cubic RaI2 in Fm-3m / AFQMC on cohesion (with the RPA's size correction) / AFQMC atomization energy per atom 3.47 eV atom⁻¹ / relative correlation contribution to the cohesive energy 25 %